Simulation summary

When the V_Hf–W_Hf complex in monoclinic hafnium dioxide (#14) (net spin 1 μB at charge +1 and 0 μB at charge 0, in a metastable form at charge 0) is calculated with HSE06 hybrid DFT (remark: one charge is never the lowest (negative U); the host also self-traps holes; from an extrapolated curve; such barriers missed their lab check, and real ones can be far lower), the E_b,p (classical, CC diagram, q = 0 before capture) is 0.03 eV.
When N_B in h-boron nitride (net spin 0 μB at charge 0 and 1 μB at charge -1) is calculated with DD-r2SCAN (remark: a lower electronic state was found; the same atoms are lower as another defect; one vibration describes it poorly; from an extrapolated curve; such barriers missed their lab check, and real ones can be far lower), the classical e⁻ capture barrier (CCD curve crossing, q_initial = 0) is 0.36 eV and the Marcus activation energy for electron capture by the defect in charge state 0 is 0.24 eV.
We ran HSE06 hybrid DFT on the O_i–Al_Ga complex in IGZO (#10) (with its cations ordered, net spin 1 μB at charge -1 and 0 μB at charge -2, in a metastable form at charge -2) (remark: one charge is never the lowest (negative U); the pair isn't bound at some charges; one vibration describes it poorly; such barriers missed their lab check, and real ones can be far lower) and found that its classical e⁻ capture barrier (CCD curve crossing, q_initial = -1) is 0.26 eV, its Marcus activation energy for electron capture by the defect in charge state -1 is 0.15 eV and its ΔE_b for h⁺ capture (Marcus), initial charge state -2 is 0.10 eV.
When Ge on Si's site in Si2N2O (Cmc21) (net spin 1 μB at charge -1 and 0 μB at charge -2) is calculated with r2SCAN meta-GGA (remark: one charge is never the lowest (negative U); it has rearranged away from the named sites; the same atoms are lower as another defect; one vibration describes it poorly; such barriers missed their lab check, and real ones can be far lower), the classical e⁻ capture barrier (CCD curve crossing, q_initial = -1) is 0.29 eV and the Marcus activation energy for electron capture by the defect in charge state -1 is 0.06 eV.